## Hf₀.₅Zr₀.₅O₂ with the monoclinic P21/c crystal structure, lattice-matched to the polar phase's (001) plane under -3% biaxial strain, own minimum-energy orientation, cation disorder from a single Hf₁₆Zr₁₆O₆₄ SQS
r2SCAN results
remark: not checked against measurements
relative energy (polar Pca2_1 film = 0): -48.6 meV per formula unit

## beta-silicon nitride, vacant nitrogen site neighboring carbon at the silicon position, charge +1, on the N site with 3 Si at 1.73 Å, atom: C with 3 N at 1.38 to 1.40 Å, part of the defect
PBEsol ΔSCF on r2SCAN geometries results
remark: such values missed their lab check; less sure, as charge may have moved towards the hole
C 1s XPS chemical shift vs. C on the Si site (q = 0): -0.21 eV

## clean W(110), reaction Si(nBu)(OH)3 → Si(nBu)(OH)2* + OH* (Si(nBu)(OH)3 = butyltrihydroxysilane), cell footprint 1.13 nm²
optB88-vdW//r2SCAN+rVV10 results
remark: not checked against measurements
adsorbed-product state energy with respect to the isolated reactants (with annealing of the surface): -2.34 eV

## the first transition state in the aqueous cleavage of the Ge-O bond of Ge(OH)3-OGe(OH)3 (a cluster model of GeO2) by acetic acid, 3 further explicit waters, etchant at 1 mol/L, associative path; at this point: Ge-O forms
ωB97M-V/SMD//B3LYP-D4 results
Wiberg bond order (WBO) of the germanium–oxygen bond to the leaving group: 0.74
q_IAO(central Ge): 1.76 e
leaving O atom charge (IAO): -0.94 e
Wiberg bond order (WBO) of the forming germanium–oxygen bond: 0.08

## gaseous WOCl⁻, triplet, anion of: chlorooxotungsten
ωB97X-D3(BJ) results
remark: a ground state's spin is unsure
d(W–O): 1.717 Å
d(W–Cl): 2.391 Å
θ(Cl–W–O): 159 degrees

## reaction H2* → 2 H* on Al/Sc-terminated Al3Sc(111) precovered with 13.8 N per nm², 1.16 nm² of surface per periodic cell
r2SCAN+rVV10//rev-vdW-DF2 results
remark: the same calculation in rev-vdW-DF2 missed its lab check on clean surfaces' barriers; the surface itself rearranges; counts from the reactant's rearranged layer; the layer is metastable
TS energy vs. gas-phase reactant: 0.54 eV

## interstitial Li in amorphous ZrO₂, defect charge +1, ensemble average over cells
r2SCAN results
remark: a learned potential made the glass
Bader charge of Li at the transition state of migration: 0.86 e
total magnetisation at the diffusion saddle point: 0 μ_B
d_min(Li–X), X = any atom, migration saddle point: 1.68 Å
E_strain(TS) of the amorphous host, migration: 1.41 eV

## breakdown of CH₃C(C)CH already adsorbed on Al/Ni-terminated NiAl(110) into CH₃CC* and CH*
harmonic transition-state theory on optB88-vdW//rev-vdW-DF2 results
remark: the same calculation in rev-vdW-DF2 missed its lab check on barriers
decadic logarithm of the forward rate coefficient in s⁻¹ at 200 °C: 1.4
decadic logarithm of the forward rate coefficient in s⁻¹ at 300 °C: 3.5
decadic logarithm of the forward rate coefficient in s⁻¹ at 400 °C: 5.0
log10(k_rev/s⁻¹) at 300 °C, per site at unit coverages: 3.7

## monoclinic ZrO2 (P21/c), Si on Zr's site, charge 0, C1 symmetry, local vibrational mode: the highest of 3, mainly a stretch of O-Si
r2SCAN results
remark: its lab check passed, but had no case like this; the structure may be metastable in r2SCAN
harmonic frequency: 904 cm^-1
harmonic vibrational frequency with silicon-30 substituted for the defect's silicon-28 atom: 895 cm^-1
harmonic frequency ω with an O atom 1.64 Å away from the defect's Si labeled as ¹⁸O instead of ¹⁶O: 878 cm^-1

## gaseous CF3CO, name: trifluoroacetyl radical
r2SCAN-D4//ωB97X-D3(BJ) results
remark: this method's mean absolute error is over its lab check's limit
AEA: 1.35 eV

## one Cl2 molecule on free-standing monolayer h-BN with a ten-atom hole (two fused rings) whose 8 rim atoms each carry one H, the relaxed defect's two sides differ, and one is called the upper
r2SCAN+rVV10 results
remark: r2SCAN+rVV10 missed its lab check on the few such cases measured; bonds of the sheet break open; the molecule pulls one of the sheet's atoms from its place; HCl comes free of the sheet; one such state, which may not be the lowest
energy relative to the free gas (dissociated): -2.71 eV

## gas-phase EI fragmentation pathway RhH₂Cl + e⁻ → RhH₂ + Cl⁺ + 2e⁻
PBE0-D3(BJ)//ωB97X-D3(BJ) results
remark: not checked against measurements; a species has a lower, rearranged form
thermodynamic threshold energy at 0 K: 16.07 eV

## clean p(2×2) Si(100) with tilted (buckled) surface dimers and adsorbed InCl₃, non-dissociative adsorption, θ = 0.85 nm⁻²
r2SCAN+rVV10 results
remark: this method missed its lab check; partly dissociated, with a bond stretched by over 18%; counts from the monomer, though the vapour can be largely dimers; at best metastable, as a reacted form is lower in r2SCAN+rVV10
adsorption energy, negative when adsorption is favourable: -3.57 eV

## amorphous indium gallium zinc oxide with an atomic ratio of In:Ga:Zn = 3:1:2, H atom (neighbours Zn at 1.68 Å (which has 3 O), Zn at 1.79 Å (4 O); nearest O at 2.58 and 2.59 Å) at interstitial H (charge 0; as H on metal; nearest metals Zn at 1.7 Å, Zn at 1.8 Å, Zn at 3.0 Å, In at 3.6 Å and In at 3.7 Å)
HSE06 on r2SCAN geometries results
remark: a learned potential made the glass; the structure isn't a minimum in HSE06; this form is never the stable one in HSE06
local s spin magnetization inside the PAW sphere: 0.117 electrons

## wurtzite GaN with Y on 50% of the cation sites, stress-free, one quasi-random Ga24Y24N48 cell, uniform polarization reversal through the layered hexagonal structure
r2SCAN+rVV10 results
transition-state cell volume normalised by the number of cation sites: 28.09 Å³
axial ratio c/a at the transition state: 1.323
computed E_gap (at the transition state): 1.53 eV

## Ru(acac)2(CO)2 adsorbed on Ru(0001) precovered with 3.8 NH per nm², 1.59 nm² cell, acac: acetylacetonate
RPBE//rev-vdW-DF2 results
remark: the same calculation in rev-vdW-DF2 missed its lab check on clean surfaces
surface binding energy of the adsorbate, E_b (negative if bound): 1.19 eV
adsorption energy relative to that on the clean surface (positive = destabilized): 0.67 eV